DFT results

compound & system & theory & remark & result \\
\hline
Al–Si co-doped polar o-phase HfO$_{2}$ (Pca2_1) with Al on 6.25% and Si on 3.12% of cation sites, compensated by vacancies on 1.56% of O sites & zero stress, one Hf$_{29}$Al$_{2}$SiO$_{63}$ special quasirandom structure (SQS) & r²SCAN & not checked against measurements; uncertain, as one strain is very soft & Hill average of the bulk modulus, K$_{H}$ 186 GPa; polycrystalline shear modulus in the Hill approximation 67 GPa \\
hydroxylated m-ZrO$_{2}$($\bar{1}$11) slab carrying 4.5 bridging OH per nm² & reaction O-H* + MoOF4 → O-MoOF3* + HF, 1.33 nm² surface unit cell & HSE06-D3(BJ)//r²SCAN+rVV10 & not checked against measurements & ΔE$_{rxn}$ (separated reactants → adsorbed products) -3.34 eV \\
Sc-doped layered hexagonal AlN (27.1% of cation sites, layers held flat) & film constrained in plane to the (0001) net of the wurtzite phase, equibiaxial strain -1%, alloy modeled by one Al$_{35}$Sc$_{13}$N$_{48}$ SQS & PBEsol & not checked against measurements & a-axis lattice parameter 3.202 Å; c-axis lattice constant 4.497 Å \\
gaseous RuF2(CO)2 & name: dicarbonyldifluororuthenium & binary-encounter-Bethe (BEB) theory on Hartree-Fock orbitals with an ωB97M-V threshold & not checked against measurements; Hartree-Fock's electronic state may differ from DFT's; a ground state's spin is unsure & total electron-impact ionization cross section Q$_{ion}$(100 eV) 11.0 Å²; total electron-impact ionization cross section Q$_{ion}$(200 eV) 9.88 Å²; total electron-impact ionization cross section Q$_{ion}$(500 eV) 6.43 Å²; total electron-impact ionization cross section Q$_{ion}$(1000 eV) 4.07 Å² \\
indium zinc oxide (amorphous, 5 In per 1 Zn) & O atom (neighbours Zn at 1.98 Å (which has 4 O), In at 2.08 Å (5 O), In at 2.16 Å (5 O), In at 2.31 Å (6 O); 2.43 Å from the defect) at interstitial H (charge 0; as H on metal; nearest metals Zn at 1.7 Å, In at 2.1 Å, In at 3.0 Å, In at 3.1 Å and In at 3.2 Å) & r²SCAN & a learned potential made the glass; the structure isn't a minimum in HSE06; this form is never the stable one in HSE06 & spin-up minus spin-down s-electron count in the atomic PAW sphere 0.004 electrons; n$_{p}$↑ − n$_{p}$↓ within the atomic PAW sphere 0.080 electrons \\
single chlorine atom substituted into the ruthenium lattice 0.3 Å beneath the (10$\bar{1}$1) face & Cl shifts off the site during geometry optimization & rev-vdW-DF2 & this method missed its lab check on pure metals & substitution energy of Cl for Ru (Cl referenced to gas-phase HCl minus ½ H$_{2}$, Ru to solid Ru) -0.45 eV; impurity segregation energy, E(this site) − E(same site type 4.4 Å deep) -4.76 eV \\
gas-phase reaction PH2(vinyl) → PH2 + vinyl & - & PBE0-D3(BJ) & - & initial-state P-C bond length for the ligand that is lost 1.823 Å; total Wiberg-Mayer bond index to the leaving ligand 1.01; compliance-based force constant of the bond that breaks 311 N/m; atoms-in-molecules (AIM) charge on the leaving ligand in the reactant -0.54 e; electronic dissociation energy with fragments kept at their geometries in the reactant 367 kJ/mol \\
low-density amorphous InGaZnO$_{4}$ (5.24 g/cm³) & In atom (bonded to 5 O at 2.03 to 2.35 Å), pristine, quenched model 2 & r²SCAN & such values missed their lab check, which had only other elements; a learned potential made the glass & quadrupole coupling constant C_Q of ¹¹⁵In -241 MHz; EFG asymmetry parameter η 0.70 \\
metal-insulator-metal stack of monoclinic (010) HfO$_{2}$ with (001) TiN electrodes & Hf atom (bonded to 3 O at 1.92 to 2.04 Å and 1 N at 1.95 Å; bonded to the added N; 3.0 Å into the monoclinic HfO2(010) from the electrode's outer plane) at N on O's site (2.1 Å into the monoclinic HfO2(010) from the electrode's outer plane) in a stack & r²SCAN ΔSCF & atoms' shifts narrowly missed their lab check; one small model of the interface; the stack has a lower, rebuilt form; includes a wider rearrangement of the stack; atoms move off their sites; without the defect, a final state screened by an electron from the metal, up to 1 eV under the poorly screened one; a final state screened by an electron from the metal, up to 1 eV under the poorly screened one; the frozen core made Hf's shifts 21% too large in test molecules & XPS binding-energy shift of Hf 4f from the same atom's defect-free value -0.43 eV \\
H$_{2}$ adsorbed on Si-terminated IrSi(011) (axes b < a < c) & - & r²SCAN+rVV10//rev-vdW-DF2 & the same calculation in rev-vdW-DF2 missed its lab check & adsorbate binding energy (negative = attractive) -0.07 eV \\
W(110) (clean surface) & benzenethiol adsorbed, 1.13 nm² surface unit cell, gas-phase pressure of 10 Pa & transition-state theory on rev-vdW-DF2//r²SCAN+rVV10 & this method missed its lab check on desorption & log10 θ$_{eq}$ of the intact molecule at 250 °C, neglecting reactions 0.0 \\
N on O's site in amorphous In-Ga oxide (In:Ga = 1:5) & at an O site originally bonded to Ga at 1.91 Å, Ga at 2.06 Å, Ga at 2.07 Å, In at 2.33 Å & r²SCAN & a learned potential made the glass; not checked against measurements, and a related check on crystals missed; a single hole may be bound too weakly; one site in one model & (+/0) CTL below the CBM 1.34 eV; (0/-) CTL below the CBM 1.52 eV; (+/0) CTL above the VBM 0.74 eV; (0/-) CTL above the VBM 0.57 eV \\